Compound  Space group  System  Theory  Remark  Result
Mn8CoNiPt6  No. 65  -  r2SCAN meta-GGA  -  bulk elastic modulus 169 GPa
SrCu2O4  No. 88  -  r2SCAN+U  -  net spin moment 0.00 μB per atom
Ba4AgPd2O6Br2  No. 139  -  r2SCAN+rVV10  -  bulk elastic modulus 71 GPa
Ba4TcO6  No. 167  -  r2SCAN meta-GGA  -  bulk elastic modulus 85 GPa
AgNb2F12  No. 2  -  r2SCAN+rVV10  -  average volume per atom 13.7 Å^3/atom
ScSnO2 (01-12)  No. 166  -  r2SCAN meta-GGA  -  surface energy σ 0.81 J/m2
GaAl3O6  Cm  -  HSE06 hybrid DFT  -  E_f -2.82 eV/atom
Ba2ZnUO6  Fm-3m  (111) surface  r2SCAN meta-GGA  may be polar  surface energy σ 1.38 J/m2
Sc2GeO5  No. 62  -  HSE06 hybrid DFT  -  theoretical direct band gap 5.34 eV; theoretical energy gap including spin-orbit interaction 5.32 eV; ρ 4.69 g/cm^3; signed distance to the hull of all other phases (positive above) 73 meV/atom
copper(I) arsenide (Cu3As)  No. 194  -  RPA on RPBE's orbitals, for r2SCAN+rVV10's lowest face  -  γ_RPA 0.96 J/m2
ZnAl3GeN5  No. 1  -  r2SCAN meta-GGA  -  average volume per atom 10.8 Å^3/atom
ordered Na0.125Li1.875O  No. 216  -  HSE06 hybrid DFT  -  theoretical VBM–CBM gap 6.57 eV